Computed values

## LaNdRhIrO6 [No. 146]
DFT-r2SCAN results
volume: 12.3 Å³ per atom